Task: estimate the LDA result for CuAu-I Ga0.5Al0.5As.
Answer: cell volume per atom 23 Å³/atom

Q: What does evGW0@r2SCAN give for Ca2AuAs (R3m, rhombohedral)?
A: The computed band gap is 0.7 eV.

Task: estimate the HISS result for La2Fe2AlSiC (Cm).
Answer: cell volume per atom 18 Å³/atom

Q: What does r2SCAN+SOC give for Sn3Pb3Si2 (P3m1)?
A: The formation energy from the elements is 0.2 eV atom⁻¹.